First-principles data

Y2GaTe (R-3m), (11-20) surface, 10.1 Å film; DFT-HSE06 (remark: doubtful: it includes the strain energy of another functional's geometry); surface energy 1.06 J/m2
L12 Ni3Fe (Pm-3m), Ir substituting for Ni, 1 in 24; DFT-PBEsol; lattice parameter a 3.503 angstrom; mean distance between the dopant and its 12 nearest neighbours 2.513 angstrom; lattice volume change on a per-atom basis 1.231 %
Ba4PtAg2 (C2/m), (110) surface, 13.5 Å film; HSE12s; density of states within about 0.2 eV of the Fermi energy 0.562 states/eV per atom
hexagonal Y-Ir-Ga compound Y2Ir3Ga (P63/mmc, No. 194), Zn-on-Ga substitution, 1 out of 6; DFT-HSE06; density of states within about 0.4 eV of the Fermi energy 0.456 states/eV per atom
V11W2 (R-3m), neutral V vacancy (6-fold site), 52-atom cell; DFT-r2SCAN; density of states within about 0.4 eV of the Fermi energy 0.956 states/eV per atom
orthorhombic Fe2PdAl2B2 (iron palladium aluminum boride) (Cmmm, No. 65); HISS; computed energy gap 0.00 eV
Sc4Ir3 (R-3m), (0001) surface, 14.6 Å film; mBEEF (remark: doubtful: it includes the strain energy of another functional's geometry); surface energy 1.08 J/m2
SrO3 (Aea2), (100) surface, 14.7 Å film; HSE12 (remark: doubtful: it includes the strain energy of another functional's geometry); surface energy 0.49 J/m2
tetragonal Pt3Al (P4/mbm, No. 127), Sb-on-Al substitution, 1 out of 8; optB88-vdW; density of states within about 0.4 eV of the Fermi energy 0.494 states/eV per atom
moissanite-6H (SiC), Pd-on-Si substitution (site 3 of 3), 1 out of 24; r²SCAN+rVV10; substitution energy E_sub 5.24 eV
monoclinic NbCuTe2 (niobium copper telluride) (P21/m, No. 11), (010) surface plane, slab thickness = 7.5 Å; r²SCAN+SOC; valence band maximum below the vacuum level 4.68 eV
rhombohedral PtTe (platinum telluride) (R-3m, No. 166); HSE06+D3(BJ); density of states within about 0.4 eV of the Fermi energy 0.360 states/eV per atom
hexagonal BaPd2Ge (barium palladium germanide) (P63/mmc, No. 194), neutral Ge vacancy, simulation box of 32 atoms; DFT-HSE06; density of states within about 0.4 eV of the Fermi energy 0.457 states/eV per atom
rhombohedral Ba-Ir-Rh-In compound BaIrRh2In4 (R-3m, No. 166); r²SCAN+SOC (remark: doubtful: it includes the strain energy of another functional's geometry); ΔE_f -0.41 eV/atom
(010) orthorhombic Ti-Sn compound TiSn2 surface (Fddd, No. 70), slab thickness = 9.7 Å; GAM; density of states within about 0.2 eV of the Fermi energy 0.909 states/eV per atom
tetragonal CaPt4Ge2 (calcium platinum germanide) (P42/mnm, No. 136), (001) surface plane, slab thickness = 3.9 Å; DFT-HSE06; computed energy gap 0.00 eV
(001) cubic Pd-Ga compound PdGa surface (P213, No. 198), slab thickness = 12.2 Å; DFT-r2SCAN; ⟨d_NN⟩ 2.546 angstrom; height difference between the highest and lowest nuclei in the film 10.43 angstrom; smallest interatomic separation 2.510 angstrom
LiCdBO3 (P-1), (001) surface, 5.5 Å film; DFT-r2SCAN; surface energy 0.39 J/m2
tetragonal Ru-Al compound RuAl2 (I4/mmm, No. 139), Pt-on-Al substitution, 1 out of 18; DFT (LDA) (remark: doubtful: it includes the strain energy of another functional's geometry); substitution energy E_sub 0.39 eV
tetragonal SrMgPdSi2 (strontium magnesium palladium silicide) (I-4m2, No. 119); DFT-r2SCAN; computed energy gap 0.00 eV
orthorhombic Ca-Au-Zn compound Ca4Au3Zn (Pmm2, No. 25); optB88-vdW; density of states within about 0.4 eV of the Fermi energy 0.586 states/eV per atom
Ti3MoCu2 (P4/mmm), (110) surface, 4.4 Å film; DFT-r2SCAN; density of states within about 0.2 eV of the Fermi energy 0.946 states/eV per atom
(100) tetragonal Al3PAs2 surface (I-4m2, No. 119), slab thickness = 6.0 Å; MACE-MPA-0 (machine-learned potential); surface energy 0.69 J/m2
TiCoAl (Cmcm); BEEF-vdW; density of states within about 0.4 eV of the Fermi energy 0.826 states/eV per atom